Relaxed structures from a DFT study of an Al vacancy near the interface of Si3N4 on the polar faces of Al0.25Ga0.75N

They can include metastable forms and reference structures, such as a clean host or a free molecule. Learned potentials proposed many of the starting structures, and made any amorphous part.

A periodic cell (Al39Ga110H42N292Si100, charge +2, net moment 1 μB), relaxed in HSE06:
583
Lattice="11.0371 11.4701 0 -11.9201 11.4701 0 -0.3003 -0.2072 23.7841" pbc="T T T"
H -4.181 10.305 0.018
H 7.291 10.322 0.025
N 0.029 6.634 0.531
N -1.735 12.682 0.493
N 9.746 12.662 0.476
N -0.422 18.08 0.566
N -2.312 4.405 0.676
N -2.772 15.873 0.683
N 0.738 3.518 0.831
N -0.924 9.689 0.832
N -7.193 11.064 0.765
N 4.294 11.081 0.774
N -4.95 13.444 0.809
N 6.54 13.451 0.817
N -8.11 14.18 0.824
N 3.375 14.193 0.847
N -5.851 16.496 0.759
N 5.64 16.498 0.769
N -3.18 7.371 0.917
N -6.246 8.036 0.919
N 5.232 8.046 0.912
N 2.108 8.914 0.852
N 0.287 15.005 0.863
N -3.619 18.835 0.946
N 1.662 20.347 0.87
N -1.372 21.128 0.853
N 3.079 5.81 0.962
N -4.016 10.417 1.006
N 7.463 10.419 1.014
N -10.302 11.871 0.966
N 1.173 11.909 1.015
N 2.64 17.268 1.054
Ga -3.201 13.964 1.23
Ga 8.299 13.964 1.236
Ga -1.345 7.861 1.326
Al -2.239 10.974 1.315
Al 9.245 10.962 1.324
Al 0.393 1.674 1.351
Ga 2.56 4.095 1.446
Ga -0.534 4.873 1.387
Ga -3.647 5.571 1.438
Al 4.743 6.272 1.44
Ga 1.771 7.059 1.369
Al 0.824 10.2 1.438
Ga -5.403 11.73 1.405
Ga 6.087 11.743 1.423
Ga -8.574 12.356 1.423
Ga 2.917 12.367 1.442
Al -0.059 13.171 1.382
Ga -6.262 14.658 1.378
Ga 5.238 14.666 1.399
Ga -1.019 16.328 1.413
Ga -4.114 17.032 1.438
Ga 1.315 18.507 1.406
Ga -1.784 19.307 1.363
Al 0.382 21.647 1.432
Ga -4.498 8.626 1.539
Ga 6.975 8.63 1.541
Ga -7.592 9.32 1.494
Ga 3.889 9.334 1.494
Ga 2.113 15.548 1.488
Al 4.324 17.735 1.466
N 9.227 10.912 3.248
N -2.258 10.951 3.237
N 0.347 1.749 3.271
N -0.522 4.85 3.303
N -1.382 7.852 3.291
N 0.851 10.099 3.349
N -0.098 13.279 3.331
N -3.171 13.976 3.258
N 8.347 13.976 3.254
N -6.294 14.784 3.339
N 0.406 21.526 3.343
N 2.555 4.056 3.396
N -3.651 5.545 3.364
N -6.646 6.327 3.388
N 4.801 6.334 3.363
N 1.718 7.127 3.369
N -4.533 8.613 3.449
N -7.602 9.3 3.425
N 3.888 9.327 3.422
N -5.419 11.654 3.357
N 6.081 11.668 3.376
N -8.446 12.413 3.375
N 3.046 12.432 3.395
N 5.207 14.794 3.365
N -1.06 16.284 3.364
N -4.138 17.006 3.369
N 1.248 18.549 3.437
N -1.811 19.262 3.351
N 6.942 8.602 3.455
N 2.088 15.521 3.465
Ga -2.276 4.28 3.945
Al 3.017 5.833 3.905
Ga -0.942 9.655 3.929
Ga -10.25 11.907 3.909
Ga 1.235 11.943 3.915
Ga -1.847 12.722 3.93
Ga 9.65 12.699 3.939
Ga -4.975 13.464 3.894
Ga 6.554 13.479 3.92
Al 2.615 17.297 3.916
Ga -1.378 21.09 3.941
Ga 0.788 3.518 3.957
Ga -0.044 6.612 3.987
Ga -3.148 7.341 3.972
Al -6.26 8.08 4.014
Al 5.2 8.076 4.005
Al 2.128 8.865 3.997
Ga -4.037 10.435 3.956
Ga 7.447 10.425 3.967
Ga -7.157 11.131 4.025
Ga 4.339 11.144 4.035
Ga -8.05 14.217 3.972
Ga 3.456 14.223 3.994
Ga 0.299 15.057 3.986
Ga -2.835 15.719 4.038
Al -5.885 16.516 3.951
Al 5.657 16.524 3.977
Ga -0.497 17.99 4.021
Ga -3.612 18.792 3.963
Al 1.68 20.309 4.008
N 2.979 5.849 5.838
N -5.865 16.497 5.836
N 0.763 3.535 5.914
N -2.22 4.286 5.896
N -5.345 5.036 5.863
N -0.039 6.568 5.939
N -3.135 7.365 5.91
N -6.269 8.139 5.895
N 5.186 8.125 5.887
N 2.152 8.881 5.9
N -0.95 9.686 5.881
N 7.427 10.423 5.922
N -4.053 10.471 5.91
N -10.242 11.903 5.888
N 1.22 12.025 5.902
N 9.657 12.66 5.894
N -1.845 12.774 5.886
N -4.984 13.416 5.871
N 6.55 13.415 5.897
N -8.061 14.208 5.915
N 3.45 14.231 5.938
N 2.626 17.323 5.855
N -3.576 18.749 5.902
N 1.714 20.291 5.911
N -1.373 21.025 5.898
N -7.125 11.12 5.978
N 4.359 11.138 5.989
N 0.234 15.331 6.093
N -0.389 17.719 6.106
Ga -3.234 14.022 6.422
Ga -4.079 16.936 6.413
Ga -2.707 2.483 6.509
Ga 2.551 4.053 6.513
Al -0.495 4.802 6.519
Ga -3.578 5.556 6.498
Ga -6.635 6.334 6.524
Ga 4.746 6.322 6.506
Al 1.711 7.107 6.485
Ga -1.361 7.891 6.531
Ga 6.966 8.617 6.498
Ga -4.483 8.654 6.502
Al -7.573 9.363 6.525
Al 3.89 9.371 6.522
Ga 0.822 10.183 6.544
Ga -2.279 10.943 6.536
Ga 9.215 10.881 6.545
Al -5.388 11.674 6.519
Al 6.111 11.671 6.531
Ga -6.299 14.714 6.51
Ga 5.255 14.725 6.536
Al 1.395 18.547 6.534
Ga 0.382 1.727 6.554
Ga -10.649 10.126 6.561
Ga -8.485 12.424 6.557
Ga 3.011 12.445 6.575
Ga -0.117 13.251 6.602
Ga 2.237 15.58 6.563
Ga -1.852 19.278 6.575
N -0.474 16.404 6.697
N -0.756 16.324 8.085
N -2.707 2.495 8.45
N -0.477 4.793 8.414
N -3.629 5.556 8.432
N 1.733 7.102 8.374
N -4.513 8.637 8.444
N 6.957 8.611 8.436
N -7.534 9.335 8.412
N 3.93 9.329 8.409
N -5.369 11.695 8.421
N 6.108 11.678 8.433
N -3.143 13.997 8.369
N -4.07 17.007 8.354
N 1.348 18.578 8.396
N 0.424 1.696 8.523
N 2.614 4.01 8.473
N -6.614 6.322 8.48
N 4.835 6.312 8.461
N -1.361 7.924 8.471
N -10.622 10.182 8.526
N 0.852 10.207 8.511
N -2.257 10.935 8.481
N 9.222 10.899 8.492
N -8.493 12.469 8.518
N 2.995 12.479 8.53
N -0.014 13.195 8.53
N -6.29 14.752 8.465
N 5.218 14.753 8.49
N 2.235 15.495 8.492
N -1.801 19.366 8.479
Ga -2.727 15.777 8.927
Ga -2.263 4.306 9.028
Ga -0.031 6.606 9.023
Ga -3.148 7.364 9.017
Al -6.228 8.101 9.036
Al 5.225 8.085 9.023
Al -5.815 16.495 9.022
Ga -0.416 18.137 8.998
Ga -3.607 18.818 9
Ga -1.381 1.229 9.108
Ga 0.848 3.515 9.128
Al -5.339 5.031 9.06
Ga 3.022 5.815 9.086
Ga -9.288 8.886 9.129
Ga 2.159 8.86 9.105
Ga -4.04 10.417 9.082
Ga 7.435 10.4 9.086
Ga -7.155 11.145 9.062
Ga 4.325 11.128 9.069
Ga -1.834 12.716 9.091
Ga -4.941 13.478 9.063
Ga 6.562 13.46 9.096
Al -8.024 14.229 9.095
Al 3.506 14.218 9.12
Ga 0.499 14.967 9.107
Ga 2.641 17.301 9.125
Ga -0.911 9.703 9.19
Al -10.196 11.926 9.169
Al 1.297 11.92 9.171
Ga -1.349 21.175 9.205
N -2.66 15.79 10.844
N -2.269 4.309 10.949
N -5.332 4.998 10.95
N -0.008 6.642 10.944
N -3.123 7.384 10.922
N -6.251 8.09 10.919
N 5.221 8.081 10.906
N -5.764 16.469 10.912
N -0.435 18.098 10.904
N -3.565 18.844 10.898
N -1.4 1.286 11.049
N 2.978 5.842 11.03
N -4.034 10.418 11.039
N 7.44 10.403 11.045
N 4.275 11.044 11.004
N -7.197 11.053 10.998
N -1.839 12.773 11.022
N -4.858 13.464 11.027
N -8.003 14.238 10.992
N 3.482 14.234 11.009
N 0.83 3.494 11.122
N -9.282 8.81 11.082
N 2.184 8.809 11.07
N -10.223 11.919 11.087
N 1.254 11.927 11.08
N 6.61 13.445 11.062
N 0.401 14.984 11.07
N 2.551 17.316 11.05
N -0.913 9.762 11.204
N -1.351 21.217 11.208
Ga -0.498 4.865 11.528
Ga 4.798 6.266 11.548
Al -3.111 14.059 11.537
Ga -0.921 16.338 11.517
Ga -4.035 17.085 11.547
Al 0.363 1.706 11.646
Al -2.678 2.576 11.579
Ga -3.596 5.621 11.584
Ga -6.663 6.277 11.573
Ga -1.368 7.901 11.604
Ga -4.478 8.6 11.568
Ga 6.989 8.588 11.558
Al -7.531 9.272 11.613
Al 3.934 9.26 11.6
Ga -5.438 11.647 11.584
Ga 6.034 11.634 11.599
Al -0.075 13.186 11.617
Ga -6.237 14.701 11.618
Ga 5.251 14.697 11.645
Ga -1.813 19.364 11.59
Al 1.678 7.072 11.674
Ga -8.434 12.44 11.702
Ga 3.045 12.431 11.713
Al 1.251 18.545 11.675
Ga 2.612 4.059 11.78
Ga -2.338 11.031 11.753
Ga 9.136 11.026 11.766
Ga 2.196 15.531 11.787
Ga -10.522 10.12 11.878
Ga 0.951 10.116 11.87
H 0.245 1.499 13.222
H -0.188 13.036 13.195
H -8.208 12.592 13.281
H 3.244 12.583 13.289
N -2.957 14.425 13.34
N -2.527 2.945 13.381
N 5.027 6.094 13.441
N 6.983 8.263 13.438
N -5.809 11.503 13.413
N 5.663 11.501 13.429
N -1.105 16.664 13.43
N -0.673 5.199 13.452
N -3.391 5.769 13.495
N -6.457 6.104 13.464
N 1.394 7.159 13.543
N -1.483 7.815 13.493
N -4.494 8.277 13.45
N 4.06 8.683 13.546
N -3.822 17.229 13.455
N 0.952 18.627 13.537
N -1.925 19.271 13.478
N -7.415 8.69 13.555
N 2.954 4.282 13.653
N -6.339 14.612 13.715
N 5.14 14.61 13.74
N 2.515 15.752 13.66
N -9.903 9.83 13.812
N 1.576 9.837 13.81
N -2.884 11.482 13.788
N 8.587 11.472 13.804
H -0.01 4.534 13.878
Si -2.317 4.565 13.93
H 4.269 9.614 13.941
H -5.372 14.871 13.937
Si -2.751 16.035 13.91
H -0.445 15.999 13.867
Si -3.077 7.411 14.009
Si -5.982 7.617 14.048
Si 5.489 7.607 14.035
H -7.212 9.62 13.955
H 6.109 14.867 13.959
Si -3.523 18.873 13.995
Si -0.211 6.84 14.115
Si -0.65 18.308 14.112
Si -7.367 16.121 14.21
Si 4.116 16.124 14.225
H 0.458 2.647 14.307
Si 2.383 8.348 14.312
H -2.146 10.993 14.348
H 0.02 14.129 14.308
Si 1.946 19.817 14.314
H 9.327 10.984 14.362
Si -6.298 12.829 14.448
Si -4.509 11.202 14.481
Si 6.965 11.196 14.493
Si 5.185 12.827 14.469
Si -3.064 13.208 14.54
Si 8.412 13.199 14.569
N 0.561 3.391 15.006
N 0.119 14.875 15.004
Si 2.179 3.91 15.122
Si -10.577 10.604 15.111
Si 0.902 10.61 15.109
N -4.639 12.874 15.13
Si 1.739 15.382 15.13
N 6.836 12.861 15.157
N -10.385 12.274 15.377
N 1.089 12.283 15.375
N -0.802 10.657 15.525
N -1.243 22.123 15.526
N -2.268 4.314 15.595
N -2.708 15.788 15.573
N 5.686 7.657 15.745
N -3.012 7.86 15.712
N -1.809 13.317 15.742
N -8.543 14.218 15.698
N 2.932 14.221 15.71
N -3.46 19.315 15.702
N -1.367 1.839 15.764
N -5.786 7.663 15.756
N -4.883 10.19 15.78
N 6.592 10.18 15.787
N -7.248 11.952 15.76
N 4.225 11.953 15.772
N -0.387 6.79 15.865
N -7.218 16.311 15.941
N -0.831 18.254 15.859
Si -0.853 3.46 16.026
N -8.668 8.047 16.002
N 2.807 8.053 16.001
Si -1.297 14.935 16.022
N 4.258 16.312 15.955
Si -0.088 0.809 16.135
Si -0.536 12.283 16.131
Si -8.888 12.658 16.137
Si 2.585 12.659 16.145
H -2.435 5.102 16.205
N 1.946 5.258 16.249
H -2.897 16.569 16.186
Si -4.439 8.6 16.289
Si 7.033 8.588 16.287
N 1.503 16.73 16.255
Si -1.672 7.584 16.748
Si -7.104 7.937 16.747
Si 4.371 7.936 16.743
N -10.199 10.016 16.744
N 1.283 10.029 16.745
Si -2.119 19.048 16.744
Si -6.206 10.874 16.772
Si 5.27 10.87 16.778
Si -7.385 14.821 16.839
H -5.5 13.537 16.931
H 5.973 13.536 16.938
Si 4.09 14.822 16.852
Si 0.49 5.753 17.006
Si 0.047 17.223 17.008
Si 3.438 5.4 17.052
Si -0.369 10.204 17.146
Si 2.994 16.873 17.062
Si -0.811 21.667 17.146
Si -8.97 9.164 17.445
Si 2.507 9.167 17.445
N -7.239 9.585 17.37
N 4.241 9.581 17.375
N -0.409 4.217 17.468
N -0.858 15.688 17.467
N -6.231 13.838 17.579
N 5.244 13.837 17.589
H -4.671 6.056 17.696
H -5.115 17.523 17.698
N -1.181 8.919 17.786
N -9.326 12.833 17.78
N 2.145 12.837 17.79
N -1.628 20.382 17.782
N -0.144 0.312 17.857
N -2.079 6.433 17.941
N 4.052 6.709 17.948
N -0.592 11.791 17.853
N -2.523 17.9 17.94
N -4.4 8.779 18.004
N 7.076 8.769 18.003
N -5.08 11.599 18.03
N 6.396 11.594 18.035
N 3.607 18.183 17.955
N 3.496 4.012 18.056
N 3.048 15.485 18.067
H -9.886 12.097 18.181
H 1.588 12.1 18.192
N 0.6 6.751 18.439
N 0.155 18.219 18.442
H -3.188 13.62 18.547
H 8.303 13.617 18.514
Si -3.55 5.997 18.649
Si -4.114 10.37 18.73
Si 7.362 10.363 18.73
Si -3.994 17.467 18.651
Si -9.247 14.206 18.791
Si 2.227 14.209 18.803
Si -1.42 3.894 18.904
Si -1.862 15.365 18.908
N -1.83 2.212 18.971
Si -6.023 12.756 19.009
Si 5.459 12.755 19.016
N -2.272 13.685 18.979
N -3.128 4.434 19.202
Si -0.913 6.517 19.227
N -9.373 8.847 19.182
N 2.106 8.852 19.183
N -3.568 15.905 19.203
Si -1.359 17.986 19.228
Si -1.119 0.686 19.269
N 8.972 10.673 19.348
Si -1.559 12.159 19.273
N -2.505 10.679 19.353
Si -1.375 9.302 19.485
Si -1.818 20.768 19.483
Si -4.98 8.132 19.565
Si 6.493 8.127 19.566
Si 4.266 6.284 19.67
Si 3.827 17.758 19.676
N 1.302 3.034 19.823
Si 1.598 7.271 19.785
N -6.943 11.408 19.81
N 4.534 11.413 19.819
N 0.856 14.508 19.838
Si 1.154 18.741 19.789
N -0.55 4.982 19.932
N -0.993 16.454 19.939
N -8.105 13.765 19.973
N 3.365 13.772 19.989
N -6.503 16.381 20.032
N 4.973 16.383 20.039
N 2.558 5.866 20.124
N -3.986 6.867 20.098
N -6.587 7.933 20.119
N 4.887 7.931 20.12
N 2.114 17.339 20.134
N -4.429 18.335 20.102
N -1.587 7.779 20.169
N -4.841 9.76 20.169
N 6.634 9.754 20.171
N -5.526 13.959 20.227
N 5.949 13.961 20.233
N -2.031 19.246 20.171
Si -4.381 4.062 20.295
Si -4.823 15.531 20.293
N -0.031 9.896 20.435
Si -9.766 10.066 20.418
Si 1.713 10.07 20.422
N -9.787 11.792 20.352
N 1.69 11.798 20.367
N -0.473 21.359 20.433
Si 1.123 4.662 20.465
Si 0.68 16.136 20.477
Si -6.698 9.744 20.648
Si -8.154 12.204 20.649
Si -7.031 14.839 20.61
Si 4.447 14.843 20.62
Si 4.777 9.744 20.653
Si 3.324 12.209 20.661
Si 1.122 1.601 20.898
Si 0.68 13.077 20.915
H -0.831 22.171 20.949
N -0.496 0.936 20.992
H -0.391 10.704 20.955
N -0.938 12.413 21.004
Si -2.793 7.377 21.317
H 0.143 8.223 21.348
Si -3.238 18.849 21.32
N 0.691 7.365 21.399
N 0.243 18.836 21.414
H -0.304 19.695 21.358
N -8.345 9.888 21.514
N 3.134 9.895 21.52
Si -4.222 10.091 21.767
Si 7.255 10.09 21.769
N -4.141 4.328 22.037
N -3.548 11.746 22.03
N 7.926 11.744 22.016
N -4.584 15.798 22.035
N 0.766 4.827 22.181
N -1.942 6.029 22.211
N -3.286 8.742 22.18
N 8.191 8.74 22.188
N 0.325 16.302 22.198
N -2.386 17.504 22.227
N -5.953 10.15 22.255
N 5.525 10.151 22.259
H -4.358 12.298 22.33
H 7.116 12.302 22.301
N -7.863 12.409 22.33
N 3.613 12.416 22.343
N -7.425 15.112 22.266
N 4.055 15.118 22.279
Si -1.674 1.251 22.367
N 1.654 2.292 22.392
N -1.382 3.03 22.382
H -6.026 6.145 22.404
H 5.448 6.145 22.393
Si -2.114 12.728 22.373
N 1.209 13.769 22.416
N -1.821 14.509 22.398
Si -0.175 6.238 22.486
Si -0.622 17.708 22.499
Si -2.529 4.405 22.685
Si -2.977 15.878 22.688
Si -7.439 10.823 22.795
Si 4.045 10.832 22.804
Si -6.174 16.223 22.783
Si 5.314 16.224 22.793
Si 0.356 3.346 22.889
Si -8.515 13.88 22.885
Si 2.968 13.889 22.903
Si -0.087 14.825 22.91
H 1.871 8.699 23.616
H -1.265 9.465 23.594
H 1.421 20.112 23.633
H -1.729 20.888 23.615
H -3.532 7.328 23.691
H -6.515 7.879 23.683
H 4.963 7.896 23.677
H -3.952 18.796 23.718
